First-principles data

r2SCAN+rVV10 predicts that tBuNH2 adsorbed on Si(100)-(2×1), with one H on each dimer atom (coverage 0.85 per nm², intact) (remark: not checked against measurements) has an electronic adsorption energy ΔE$_{ads}$, exothermic negative of -0.32 eV.

HSE06-D3//r2SCAN+rVV10 gives HfCp2Me2 adsorbed on dried amorphous SiO2, with strained, exposed Si and 1.4 free OH per nm² (coverage 0.69 per nm², intact) (remark: the same calculation in r2SCAN+rVV10 missed its lab check; one small patch, and a learned potential made the glass; the surface is metastable, as it has a lower form; at best metastable, as a reacted form is lower in r2SCAN+rVV10) an electronic adsorption energy ΔE$_{ads}$, exothermic negative of -1.44 eV.

RPA+rSE@PBEsol//r2SCAN+rVV10 predicts that GaMe3 adsorbed on amorphous HfO2 with 6.7 OH per nm² (coverage 0.84 per nm², intact) (remark: not checked against measurements; one small patch, and a learned potential made the glass) has an electronic adsorption energy ΔE$_{ads}$, exothermic negative of -1.09 eV.

HSE06-D3//r2SCAN+rVV10 predicts that SiHMe3 adsorbed on hydroxylated α-Al2O3(0001), with 15.3 bridging OH per nm² (coverage 0.73 per nm², intact) (remark: not checked against measurements) has an electronic adsorption energy ΔE$_{ads}$, exothermic negative of -0.52 eV.

HSE06-D3//r2SCAN+rVV10 gives W(CO)6 adsorbed on β-Si3N4(0001) with 6.0 OH and 6.0 NH per nm² (coverage 0.67 per nm², intact) (remark: not checked against measurements; the surface is metastable, as it has a lower form) an electronic adsorption energy ΔE$_{ads}$, exothermic negative of -0.69 eV.

RPBE//rev-vdW-DF2 predicts that RuCp2 adsorbed on Ru(0001) precovered with 10.1 H per nm² (1.59 nm² cell) (remark: the same calculation in rev-vdW-DF2 missed its lab check on clean surfaces; the search may have missed a lower arrangement of the layer) has an adsorbate binding energy (negative = attractive) of 0.71 eV and a ΔE$_{ads}$ relative to the clean surface (positive = weaker adsorption) of 0.20 eV.

RPA@PBEsol//r2SCAN+rVV10 predicts that BCl$_{3}$ adsorbate on the clean (110) surface of molybdenum (coverage 0.89 per nm², intact) (remark: not checked against measurements; at best metastable, as a reacted form is lower in r2SCAN+rVV10) has an electronic adsorption energy ΔE$_{ads}$, exothermic negative of -1.91 eV.

r2SCAN+rVV10 gives H2Se adsorbed on hydroxylated anatase TiO2(001), with 4.7 terminal OH per nm² (coverage 0.78 per nm², intact) (remark: not checked against measurements; the real surface's reconstruction is left out) an electronic adsorption energy ΔE$_{ads}$, exothermic negative of -0.43 eV.